Relaxed structures from a DFT study of these cases:
- tetrakis(dimethylamido)hafnium adsorbed on a full inhibitor layer of (dimethylamino)trimethylsilane (bound by SiMe3(NMe2) → SiC3H9* + C2H6N*; 0.8 per nm²) on bare amorphous HfO2
- the reaction O-[C3H9Si]* + Hf(NMe2)4 → O-Hf(NMe2)3* + [C3H9Si]NMe2 (Hf(NMe2)4 = tetrakis(dimethylamido)hafnium) at a full inhibitor layer of (dimethylamino)trimethylsilane (bound by SiMe3(NMe2) → SiC3H9* + C2H6N*; 0.8 per nm²) on bare amorphous HfO2

They can include metastable forms and reference structures, such as a clean host or a free molecule. Learned potentials proposed many of the starting structures, and made any amorphous part.

A slab (C13H45Hf29N5O59Si), relaxed in r2SCAN+rVV10 with the first 49 atoms held:
152
Lattice="11.0452 0 0 -0.3012 10.8186 0 0 0 30" pbc="T T F"
H 3.936 6.808 6
O 4.147 7.473 6.655
H 0.503 1.544 7.021
H 2.618 3.776 7.005
O 1.034 0.885 7.479
O 1.971 3.436 7.627
H 6.892 8.544 7.691
O 1.544 9.102 7.87
O 9.528 8.735 8.066
Hf 3.057 7.979 8.209
H 4.377 10.627 8.22
O 2.018 6.307 8.3
O 4.565 9.685 8.312
O 6.901 8.257 8.61
Hf -0.088 9.996 8.559
O 10.165 4.413 8.75
Hf 2.333 1.742 8.914
O 4.261 1.958 8.916
Hf 1.026 4.792 8.981
H 6.879 6.044 8.958
O 9.872 0.572 9.287
O 6.962 5.309 9.578
O 7.571 2.533 9.751
Hf 8.725 8.243 9.782
O 1.72 0.124 9.932
Hf 5.617 9.168 10.042
O 1.548 3.061 10.13
Hf 8.717 4.309 10.109
O 3.958 7.954 10.117
Hf 5.618 2.347 10.356
O 9.403 6.454 10.389
O 10.53 9.066 10.431
O 5.564 0.263 10.567
Hf 8.797 1.012 10.78
O 7.66 9.826 10.836
O 0.983 5.385 10.872
O 5.046 4.194 10.951
O 6.887 7.56 10.973
O 9.74 2.813 11.216
Hf 6.206 5.764 11.69
O 1.466 8.172 11.661
Hf 0.733 10.249 11.7
Hf -0.152 6.857 11.828
Hf 0.517 3.438 11.92
O 7.726 4.499 11.956
O 4.279 2.079 12.061
O 6.846 1.814 12.203
Hf 3.387 7.977 12.179
O 5.192 9.052 12.168
O 9.976 0.201 12.244
O 4.189 6.106 12.347
O 1.026 1.509 12.362
O 2.802 10.148 12.503
Hf 5.189 0.289 12.616
O 10.282 5.043 12.577
Hf 3.994 3.929 12.727
O 9.39 8.098 12.79
Hf 7.359 8.72 12.794
O 2.055 4.105 13.165
O 6.753 6.883 13.502
Hf 7.471 3.132 13.629
O 6.696 10.497 13.57
O 5.711 4.314 13.705
O 0.454 9.928 13.716
O 0.397 6.847 13.926
Hf 10.769 1.068 13.98
O -0.069 3.162 14.138
O 8.801 1.747 14.348
O 3.035 8.057 14.284
O 4.179 10.812 14.455
Hf 10.294 5.161 14.565
O 3.77 2.697 14.666
O 8.336 4.718 14.73
Hf 10.196 8.552 14.714
Hf 2.247 10.006 14.798
O 7.934 8.753 14.901
Hf 1.87 3.291 15.027
O 1.467 1.275 15.119
O 6.35 2.263 15.222
Hf 7.981 0.13 15.292
O 9.653 10.477 15.306
Hf 7.501 6.651 15.398
O 3.37 5.087 15.457
Hf 2.001 6.765 15.549
Hf 5.074 4.032 15.709
O 9.511 6.803 15.656
O 0.843 4.957 15.818
O 0.948 8.585 15.797
Hf 4.833 0.89 16.137
H 5.264 8.288 16.209
O 6.274 5.404 16.327
O 6.115 10.588 16.642
O 2.966 10.666 16.603
C 5.505 7.939 17.219
H 10.669 0.403 17.334
H 10.221 2.105 17.27
O 4.548 2.693 17.319
H 7.888 2.805 17.268
H 9.756 9.126 17.291
H 5.004 6.994 17.395
N 6.971 7.798 17.402
N 8.586 0.795 17.513
N 2.477 7.078 17.542
H 1.637 2.039 17.56
C 9.991 1.141 17.749
H 1.679 3.836 17.739
H 3.388 5.209 17.813
H 1.801 9.046 17.825
H 5.039 8.68 17.897
C 7.818 1.97 17.978
H 6.758 1.749 18.116
C 1.887 2.88 18.226
H 10.329 7.798 18.306
C 10.058 8.865 18.312
Hf 7.285 9.78 18.335
C 3.008 6.046 18.395
H 6.649 5.975 18.44
C 2.22 8.224 18.391
H -0.079 9.44 18.516
H 8.284 6.66 18.61
C 7.22 6.898 18.556
Si 3.658 2.596 18.739
H 10.198 1.254 18.823
H 8.203 2.327 18.942
H 3.152 8.578 18.857
H 3.031 0.206 18.959
H 3.837 6.431 19.012
H 1.189 2.81 19.065
H 2.256 5.66 19.104
H 1.542 7.959 19.219
N 8.994 9.171 19.233
H 4.717 0.436 19.418
C 3.719 0.885 19.461
H 6.94 7.347 19.521
H 4.844 4.652 19.561
C 4.452 3.731 19.99
N 6.269 10.038 20.066
H 5.003 8.357 20.161
H 7.853 0.854 20.426
H 5.291 3.195 20.444
H 3.446 0.957 20.52
C 9.336 8.797 20.58
H 9.567 7.722 20.651
H 3.761 3.998 20.793
C 5.359 9.174 20.79
C 7.032 0.31 20.904
H 10.226 9.335 20.94
H 6.23 1.032 21.119
H 4.477 9.723 21.143
H 8.51 9.008 21.262
H 5.852 8.736 21.671
H 7.108 10.758 21.867

A slab (C5H21Hf28NO59Si), relaxed in r2SCAN+rVV10 with the first 49 atoms held:
115
Lattice="11.0452 0 0 -0.3012 10.8186 0 0 0 27.5" pbc="T T F"
H 3.936 6.808 6
O 4.147 7.473 6.655
H 0.503 1.544 7.021
H 2.618 3.776 7.005
O 1.034 0.885 7.479
O 1.971 3.436 7.627
H 6.892 8.544 7.691
O 1.544 9.102 7.869
O 9.528 8.735 8.066
Hf 3.057 7.979 8.209
H 4.377 10.627 8.22
O 2.018 6.307 8.3
O 4.565 9.685 8.312
O 6.901 8.257 8.61
Hf -0.088 9.996 8.559
O 10.165 4.413 8.75
Hf 2.333 1.742 8.914
O 4.261 1.958 8.916
Hf 1.026 4.792 8.981
H 6.879 6.044 8.958
O 9.872 0.572 9.287
O 6.962 5.309 9.578
O 7.571 2.533 9.751
Hf 8.725 8.243 9.782
O 1.72 0.124 9.932
Hf 5.617 9.168 10.042
O 1.548 3.061 10.13
Hf 8.717 4.309 10.109
O 3.958 7.954 10.117
Hf 5.618 2.347 10.356
O 9.403 6.454 10.389
O 10.53 9.066 10.431
O 5.564 0.263 10.567
Hf 8.797 1.012 10.78
O 7.66 9.826 10.836
O 0.983 5.385 10.872
O 5.046 4.194 10.951
O 6.887 7.56 10.973
O 9.74 2.813 11.215
Hf 6.206 5.764 11.69
O 1.466 8.172 11.661
Hf 0.733 10.249 11.7
Hf -0.152 6.857 11.828
Hf 0.517 3.438 11.92
O 7.726 4.499 11.956
O 4.279 2.079 12.061
O 6.846 1.814 12.203
Hf 3.387 7.977 12.179
O 5.192 9.052 12.168
O 9.938 0.188 12.28
O 4.167 6.113 12.327
O 0.986 1.497 12.365
O 2.823 10.188 12.488
Hf 5.128 0.269 12.607
O 10.313 5.051 12.602
Hf 4.019 3.946 12.748
Hf 7.39 8.716 12.739
O 9.406 8.091 12.825
O 2.066 4.061 13.156
O 6.765 6.88 13.411
O 6.706 10.453 13.539
Hf 7.479 3.102 13.636
O 5.751 4.419 13.665
O 0.473 9.951 13.735
O 0.456 6.849 13.939
Hf 10.744 1.046 14.017
O -0.078 3.146 14.16
O 3.069 8.137 14.268
O 8.747 1.662 14.407
O 4.521 0.122 14.485
Hf 10.387 5.172 14.595
O 3.827 2.784 14.733
O 8.388 4.729 14.678
Hf 10.276 8.562 14.779
O 7.902 8.661 14.934
Hf 2.298 10.097 14.867
Hf 1.898 3.284 15.021
O 1.493 1.28 15.109
O 6.344 2.55 15.246
Hf 7.581 6.552 15.195
Hf 7.645 10.756 15.249
O 3.435 5.212 15.296
O 9.667 10.444 15.425
Hf 2.099 6.81 15.532
Hf 5.14 4.232 15.716
O 9.565 6.795 15.669
O 0.929 4.933 15.834
O 0.991 8.621 15.813
Hf 4.896 1.077 16.168
O 6.257 5.75 16.349
O 6.571 0.13 16.618
O 3.035 10.796 16.625
O 4.654 2.923 17.321
N 2.641 7.183 17.478
H 3.815 5.445 17.673
H 1.546 8.94 17.884
H 1.827 2.235 18.039
H 1.947 4.012 18.219
C 3.545 6.341 18.229
C 2.199 8.234 18.384
H 4.477 6.865 18.487
C 2.199 3.05 18.675
H 3.062 8.787 18.779
Si 4.037 2.793 18.879
H 3.766 0.312 18.96
H 3.084 6.009 19.172
H 1.669 7.797 19.245
H 5.423 0.787 19.383
C 4.367 1.06 19.48
H 5.213 4.912 19.517
H 1.648 2.985 19.616
C 4.942 3.974 19.999
H 5.865 3.498 20.341
H 4.125 1.005 20.546
H 4.348 4.211 20.885

A slab (C13H45Hf29N5O59Si), relaxed in r2SCAN+rVV10 with the first 49 atoms held:
152
Lattice="11.0452 0 0 -0.3012 10.8186 0 0 0 30" pbc="T T F"
H 3.936 6.808 6
O 4.147 7.473 6.655
H 0.503 1.544 7.021
H 2.618 3.776 7.005
O 1.034 0.885 7.479
O 1.971 3.436 7.627
H 6.892 8.544 7.691
O 1.544 9.102 7.87
O 9.528 8.735 8.066
Hf 3.057 7.979 8.209
H 4.377 10.627 8.22
O 2.018 6.307 8.3
O 4.565 9.685 8.312
O 6.901 8.257 8.61
Hf -0.088 9.996 8.559
O 10.165 4.413 8.75
Hf 2.333 1.742 8.914
O 4.261 1.958 8.916
Hf 1.026 4.792 8.981
H 6.879 6.044 8.958
O 9.872 0.572 9.287
O 6.962 5.309 9.578
O 7.571 2.533 9.751
Hf 8.725 8.243 9.782
O 1.72 0.124 9.932
Hf 5.617 9.168 10.042
O 1.548 3.061 10.13
Hf 8.717 4.309 10.109
O 3.958 7.954 10.117
Hf 5.618 2.347 10.356
O 9.403 6.454 10.389
O 10.53 9.066 10.431
O 5.564 0.263 10.567
Hf 8.797 1.012 10.78
O 7.66 9.826 10.836
O 0.983 5.385 10.872
O 5.046 4.194 10.951
O 6.887 7.56 10.973
O 9.74 2.813 11.216
Hf 6.206 5.764 11.69
O 1.466 8.172 11.661
Hf 0.733 10.249 11.7
Hf -0.152 6.857 11.828
Hf 0.517 3.438 11.92
O 7.726 4.499 11.956
O 4.279 2.079 12.061
O 6.846 1.814 12.203
Hf 3.387 7.977 12.179
O 5.192 9.052 12.168
O 9.976 0.201 12.244
O 4.189 6.106 12.347
O 1.027 1.509 12.362
O 2.802 10.148 12.503
Hf 5.189 0.289 12.616
O 10.282 5.043 12.578
Hf 3.994 3.929 12.728
O 9.39 8.099 12.79
Hf 7.358 8.72 12.794
O 2.055 4.106 13.165
O 6.753 6.883 13.502
Hf 7.471 3.131 13.628
O 6.697 10.497 13.569
O 5.712 4.314 13.706
O 0.454 9.928 13.716
O 0.397 6.847 13.926
Hf 10.769 1.068 13.98
O -0.068 3.162 14.138
O 8.802 1.747 14.346
O 3.036 8.057 14.284
O 4.178 10.813 14.455
Hf 10.294 5.161 14.565
O 3.77 2.698 14.663
O 8.335 4.718 14.732
Hf 10.197 8.552 14.714
Hf 2.247 10.007 14.798
O 7.934 8.753 14.901
Hf 1.87 3.292 15.027
O 1.469 1.274 15.117
O 6.351 2.261 15.222
Hf 7.981 0.13 15.291
O 9.653 10.477 15.306
Hf 7.501 6.651 15.398
O 3.369 5.086 15.456
Hf 2.002 6.765 15.55
Hf 5.073 4.031 15.709
O 9.511 6.803 15.656
O 0.843 4.958 15.818
O 0.949 8.585 15.797
Hf 4.835 0.887 16.138
H 5.258 8.271 16.24
O 6.268 5.408 16.326
O 6.117 10.583 16.642
O 2.967 10.665 16.603
C 5.518 7.933 17.249
H 10.668 0.417 17.325
H 10.213 2.118 17.267
O 4.548 2.69 17.318
H 7.88 2.808 17.271
H 9.764 9.136 17.288
H 5.019 6.991 17.446
N 6.986 7.794 17.408
N 8.584 0.8 17.51
N 2.479 7.077 17.543
H 1.64 2.027 17.561
C 9.988 1.151 17.744
H 1.676 3.824 17.738
H 3.378 5.203 17.815
H 1.818 9.05 17.825
H 5.064 8.684 17.926
C 7.813 1.971 17.978
H 6.753 1.746 18.117
C 1.887 2.869 18.226
H 10.345 7.813 18.305
C 10.069 8.879 18.309
Hf 7.292 9.78 18.335
C 2.995 6.039 18.396
H 6.695 5.961 18.438
C 2.227 8.224 18.392
H -0.069 9.458 18.509
H 8.323 6.665 18.598
C 7.256 6.891 18.555
Si 3.659 2.592 18.738
H 10.197 1.262 18.817
H 8.198 2.327 18.943
H 3.16 8.569 18.862
H 3.038 0.201 18.963
H 3.818 6.416 19.025
H 1.19 2.798 19.065
H 2.233 5.652 19.094
H 1.544 7.964 19.216
N 9.007 9.183 19.233
H 4.724 0.435 19.421
C 3.725 0.882 19.464
H 4.866 4.638 19.545
H 6.978 7.33 19.525
C 4.451 3.734 19.985
N 6.279 10.034 20.068
H 5.026 8.344 20.166
H 7.857 0.856 20.429
H 3.453 0.956 20.522
H 5.272 3.192 20.464
C 9.354 8.813 20.58
H 9.585 7.738 20.653
H 3.751 4.03 20.771
C 5.375 9.166 20.793
C 7.037 0.31 20.906
H 10.247 9.352 20.933
H 6.232 1.028 21.118
H 4.487 9.709 21.142
H 8.533 9.027 21.265
H 5.868 8.734 21.676
H 7.112 10.76 21.87

A slab (C5H21Hf28NO59Si), relaxed in r2SCAN+rVV10 with the first 49 atoms held:
115
Lattice="11.0452 0 0 -0.3012 10.8186 0 0 0 27.5" pbc="T T F"
H 3.936 6.808 6
O 4.147 7.473 6.655
H 0.503 1.544 7.021
H 2.618 3.776 7.005
O 1.034 0.885 7.479
O 1.971 3.436 7.627
H 6.892 8.544 7.691
O 1.544 9.102 7.869
O 9.528 8.735 8.066
Hf 3.057 7.979 8.209
H 4.377 10.627 8.22
O 2.018 6.307 8.3
O 4.565 9.685 8.312
O 6.901 8.257 8.61
Hf -0.088 9.996 8.559
O 10.165 4.413 8.75
Hf 2.333 1.742 8.914
O 4.261 1.958 8.916
Hf 1.026 4.792 8.981
H 6.879 6.044 8.958
O 9.872 0.572 9.287
O 6.962 5.309 9.578
O 7.571 2.533 9.751
Hf 8.725 8.243 9.782
O 1.72 0.124 9.932
Hf 5.617 9.168 10.042
O 1.548 3.061 10.13
Hf 8.717 4.309 10.109
O 3.958 7.954 10.117
Hf 5.618 2.347 10.356
O 9.403 6.454 10.389
O 10.53 9.066 10.431
O 5.564 0.263 10.567
Hf 8.797 1.012 10.78
O 7.66 9.826 10.836
O 0.983 5.385 10.872
O 5.046 4.194 10.951
O 6.887 7.56 10.973
O 9.74 2.813 11.215
Hf 6.206 5.764 11.69
O 1.466 8.172 11.661
Hf 0.733 10.249 11.7
Hf -0.152 6.857 11.828
Hf 0.517 3.438 11.92
O 7.726 4.499 11.956
O 4.279 2.079 12.061
O 6.846 1.814 12.203
Hf 3.387 7.977 12.179
O 5.192 9.052 12.168
O 9.927 0.183 12.284
O 4.164 6.111 12.324
O 0.97 1.495 12.36
O 2.821 10.188 12.477
Hf 5.109 0.265 12.61
O 10.321 5.044 12.607
Hf 7.388 8.717 12.74
Hf 4.017 3.955 12.757
O 9.401 8.084 12.828
O 2.063 4.025 13.162
O 6.761 6.878 13.412
O 6.699 10.452 13.543
Hf 7.487 3.101 13.628
O 5.763 4.404 13.656
O 0.469 9.944 13.731
O 0.456 6.86 13.928
Hf 10.733 1.04 14.01
O -0.072 3.14 14.202
O 3.094 8.127 14.268
O 8.743 1.656 14.406
O 4.514 0.079 14.498
Hf 10.402 5.179 14.595
O 8.401 4.73 14.673
O 3.831 2.735 14.755
Hf 10.287 8.56 14.785
O 7.899 8.656 14.94
Hf 2.271 10.125 14.908
Hf 1.907 3.269 15.041
O 1.504 1.246 15.076
O 3.469 5.177 15.17
Hf 7.592 6.548 15.19
O 6.355 2.557 15.25
Hf 7.642 10.751 15.251
O 9.669 10.443 15.427
Hf 2.159 6.807 15.489
Hf 5.15 4.233 15.703
O 9.574 6.793 15.676
O 0.965 4.98 15.815
O 1 8.628 15.819
Hf 4.9 1.1 16.143
O 6.264 5.747 16.343
O 6.565 0.138 16.614
O 3.328 0.029 16.658
H 4.79 7.735 16.795
O 4.64 2.948 17.312
H 1.874 1.927 17.368
N 2.845 7.18 17.37
H 1.603 3.729 17.591
C 4.115 7.83 17.648
H 3.974 8.899 17.851
C 1.932 2.787 18.052
H 0.918 6.965 18.186
C 1.869 7.464 18.404
H 4.623 7.379 18.513
H 1.667 8.542 18.482
Si 3.683 2.959 18.687
H 1.201 2.584 18.838
H 3.639 5.387 18.829
H 3.983 0.559 19.189
H 2.212 7.108 19.386
C 3.929 4.591 19.523
C 4.168 1.495 19.724
H 4.974 4.743 19.806
H 5.225 1.535 20
H 3.317 4.688 20.423
H 3.584 1.466 20.647

A slab (C13H45Hf29N5O59Si), relaxed in r2SCAN+rVV10 with the first 49 atoms held:
152
Lattice="11.0452 0 0 -0.3012 10.8186 0 0 0 30" pbc="T T F"
H 3.936 6.808 6
O 4.147 7.473 6.655
H 0.503 1.544 7.021
H 2.618 3.776 7.005
O 1.034 0.885 7.479
O 1.971 3.436 7.627
H 6.892 8.544 7.691
O 1.544 9.102 7.87
O 9.528 8.735 8.066
Hf 3.057 7.979 8.209
H 4.377 10.627 8.22
O 2.018 6.307 8.3
O 4.565 9.685 8.312
O 6.901 8.257 8.61
Hf -0.088 9.996 8.559
O 10.165 4.413 8.75
Hf 2.333 1.742 8.914
O 4.261 1.958 8.916
Hf 1.026 4.792 8.981
H 6.879 6.044 8.958
O 9.872 0.572 9.287
O 6.962 5.309 9.578
O 7.571 2.533 9.751
Hf 8.725 8.243 9.782
O 1.72 0.124 9.932
Hf 5.617 9.168 10.042
O 1.548 3.061 10.13
Hf 8.717 4.309 10.109
O 3.958 7.954 10.117
Hf 5.618 2.347 10.356
O 9.403 6.454 10.389
O 10.53 9.066 10.431
O 5.564 0.263 10.567
Hf 8.797 1.012 10.78
O 7.66 9.826 10.836
O 0.983 5.385 10.872
O 5.046 4.194 10.951
O 6.887 7.56 10.973
O 9.74 2.813 11.216
Hf 6.206 5.764 11.69
O 1.466 8.172 11.661
Hf 0.733 10.249 11.7
Hf -0.152 6.857 11.828
Hf 0.517 3.438 11.92
O 7.726 4.499 11.956
O 4.279 2.079 12.061
O 6.846 1.814 12.203
Hf 3.387 7.977 12.179
O 5.192 9.052 12.168
O 9.961 0.174 12.242
O 0.985 1.494 12.342
O 4.177 6.099 12.337
O 2.815 10.143 12.494
Hf 5.161 0.274 12.631
O 10.297 5.034 12.576
Hf 4.03 3.96 12.748
O 9.364 8.079 12.839
Hf 7.356 8.749 12.776
O 2.084 3.995 13.175
O 6.741 6.883 13.415
Hf 7.535 3.11 13.621
O 6.681 10.483 13.604
O 5.75 4.316 13.698
O 0.461 9.911 13.707
O 0.44 6.832 13.897
Hf 10.75 1.034 13.978
O -0.079 3.148 14.176
O 8.774 1.635 14.339
O 3.08 8.055 14.273
O 4.462 0.019 14.488
Hf 10.362 5.177 14.563
O 8.375 4.757 14.666
Hf 10.245 8.529 14.758
Hf 2.23 9.982 14.816
O 3.85 2.664 14.889
O 1.516 1.252 15.038
O 7.823 8.68 15.012
Hf 1.893 3.277 15.07
Hf 7.548 6.577 15.204
O 3.439 5.082 15.252
O 9.655 10.405 15.301
Hf 7.956 0.032 15.379
O 6.592 2.612 15.371
Hf 2.122 6.723 15.511
O 9.548 6.796 15.656
Hf 5.195 4.148 15.782
O 0.899 4.976 15.804
O 0.965 8.554 15.781
Hf 4.549 1.064 16.145
O 6.195 5.782 16.329
H 9.898 2.587 16.536
O 6.339 0.308 16.69
O 2.847 10.669 16.652
H 10.847 1.15 16.977
H 4.677 7.462 17.147
N 8.765 1.002 17.304
C 9.992 1.777 17.265
O 5.008 2.773 17.341
H 1.965 2.003 17.36
H 9.545 4.442 17.437
N 2.64 7.041 17.455
H 0.972 3.491 17.64
H 2.756 3.617 17.649
H 9.568 10.07 17.782
Hf 6.924 2.084 17.892
C 1.902 2.973 17.874
H 8.451 5.773 17.855
C 3.889 7.644 17.881
H 3.779 8.73 18.013
H 0.626 6.88 18.05
C 8.7 10.636 18.15
H 10.218 2.223 18.239
C 8.842 4.8 18.19
H 7.822 9.982 18.161
N 7.779 3.861 18.417
C 1.561 7.353 18.373
H 1.383 8.438 18.431
H 4.234 7.22 18.839
H 6.377 5.365 18.933
H 5.052 10.483 18.951
H 9.413 4.997 19.11
H 9.202 0.095 19.193
C 6.806 4.44 19.344
H 3.119 5.12 19.282
H 1.784 6.987 19.386
H 1.16 0.285 19.459
H 2.912 0.292 19.465
H 5.97 3.753 19.539
N 6.647 1.159 19.683
Si 1.962 2.573 19.73
C 2.034 0.727 19.947
C 5.579 10.763 19.865
H 6.227 9.915 20.142
H 10.542 2.78 20.239
H 7.266 4.67 20.317
C 3.406 4.795 20.286
N 3.366 3.346 20.394
H 0.327 4.331 20.374
H 4.42 5.163 20.474
C 0.424 3.258 20.562
H 5.136 0.055 20.667
H 7.948 2.409 20.766
C 7.35 1.505 20.902
H 2.016 0.423 20.995
H 2.741 5.297 21.01
H 8.033 0.697 21.209
H 0.503 3.121 21.645
H 6.659 1.672 21.741
H 3.902 1.804 21.714
C 3.883 2.894 21.672
H 4.911 3.25 21.804
H 3.298 3.263 22.532

A slab (C8H30Hf29N4O59), relaxed in r2SCAN+rVV10 with the first 49 atoms held:
130
Lattice="11.0452 0 0 -0.3012 10.8186 0 0 0 30" pbc="T T F"
H 3.936 6.808 6
O 4.147 7.473 6.655
H 0.503 1.544 7.021
H 2.618 3.776 7.005
O 1.034 0.885 7.479
O 1.971 3.436 7.627
H 6.892 8.544 7.691
O 1.544 9.102 7.87
O 9.528 8.735 8.066
Hf 3.057 7.979 8.209
H 4.377 10.627 8.22
O 2.018 6.307 8.3
O 4.565 9.685 8.312
O 6.901 8.257 8.61
Hf -0.088 9.996 8.559
O 10.165 4.413 8.75
Hf 2.333 1.742 8.914
O 4.261 1.958 8.916
Hf 1.026 4.792 8.981
H 6.879 6.044 8.958
O 9.872 0.572 9.287
O 6.962 5.309 9.578
O 7.571 2.533 9.751
Hf 8.725 8.243 9.782
O 1.72 0.124 9.932
Hf 5.617 9.168 10.042
O 1.548 3.061 10.13
Hf 8.717 4.309 10.109
O 3.958 7.954 10.117
Hf 5.618 2.347 10.356
O 9.403 6.454 10.389
O 10.53 9.066 10.431
O 5.564 0.263 10.567
Hf 8.797 1.012 10.78
O 7.66 9.826 10.836
O 0.983 5.385 10.872
O 5.046 4.194 10.951
O 6.887 7.56 10.973
O 9.74 2.813 11.216
Hf 6.206 5.764 11.69
O 1.466 8.172 11.661
Hf 0.733 10.249 11.7
Hf -0.152 6.857 11.828
Hf 0.517 3.438 11.92
O 7.726 4.499 11.956
O 4.279 2.079 12.061
O 6.846 1.814 12.203
Hf 3.387 7.977 12.179
O 5.192 9.052 12.168
O 9.959 0.175 12.251
O 4.187 6.102 12.329
O 0.992 1.487 12.354
O 2.816 10.135 12.491
Hf 5.16 0.274 12.634
O 10.303 5.039 12.587
Hf 4.047 3.968 12.749
O 9.375 8.078 12.85
Hf 7.361 8.751 12.778
O 2.09 3.992 13.121
O 6.75 6.885 13.415
Hf 7.541 3.123 13.629
O 6.679 10.477 13.621
O 5.767 4.308 13.696
O 0.464 9.912 13.717
O 0.458 6.814 13.906
Hf 10.749 1.028 13.989
O -0.078 3.145 14.14
O 8.765 1.628 14.349
O 3.093 8.051 14.275
O 4.444 0.036 14.487
Hf 10.386 5.175 14.578
O 8.4 4.767 14.652
Hf 10.256 8.525 14.772
Hf 2.234 9.965 14.822
O 3.865 2.655 14.874
Hf 1.906 3.276 14.979
O 7.842 8.675 15.017
O 1.514 1.27 15.071
O 3.435 5.071 15.109
Hf 7.56 6.576 15.2
O 9.672 10.403 15.329
Hf 7.968 0.021 15.394
O 6.652 2.726 15.453
Hf 2.154 6.715 15.499
O 9.569 6.788 15.664
Hf 5.167 4.176 15.783
O 0.938 4.904 15.833
O 0.978 8.527 15.789
Hf 4.513 1.055 16.164
O 6.173 5.813 16.302
H 9.906 2.643 16.531
O 6.331 0.341 16.64
O 2.839 10.63 16.652
H 10.854 1.217 17.004
H 4.751 7.731 17.05
N 8.761 1.069 17.307
C 9.996 1.846 17.274
O 4.928 2.8 17.324
H 9.452 4.506 17.41
N 2.808 7.012 17.386
Hf 6.923 2.198 17.792
C 4 7.697 17.841
H 8.43 5.876 17.882
H 9.542 10.145 17.858
H 0.847 6.56 18.015
H 3.77 8.727 18.143
H 10.216 2.31 18.245
C 8.787 4.879 18.188
H 7.78 10.075 18.177
C 8.665 10.721 18.184
N 7.689 3.984 18.429
C 1.754 7.053 18.383
H 1.489 8.089 18.642
H 4.453 7.178 18.701
H 4.916 0.086 18.859
H 6.374 5.544 18.984
H 9.393 5.038 19.093
H 9.13 0.197 19.228
H 2.057 6.531 19.302
C 6.768 4.6 19.384
N 6.483 1.313 19.571
H 5.917 3.946 19.597
C 5.473 0.298 19.774
H 5.612 10.163 20.107
H 7.27 4.812 20.338
H 4.744 0.605 20.538
H 7.946 2.36 20.659
C 7.16 1.618 20.815
H 7.628 0.718 21.243
H 6.465 2.009 21.573
